low-cristobalite SiO₂ (101) facet terminated by single silanols at 4.9/nm², C atom (in C8H23OSb2Si2; bonded to 3 H and Si; one of 6 alike) of the adsorbed product of the step O-Sb(OEt)2* + Sb(SiMe3)3 → O-Sb(OEt)(Sb(SiMe3)2)* + SiMe3(OEt) (earlier: Sb(OEt)3 binds at O-H and loses OEt as EtOH), adsorbate coverage of 0.61 per nm² by r²SCAN+rVV10 (remark: the product may have lower forms) → interatomic distance between bonded C and H atoms 1.09 Å, interatomic distance between bonded C and Si atoms 1.87 Å, z coordinate relative to the highest non-hydrogen atom of the slab without adsorbate 4.1 Å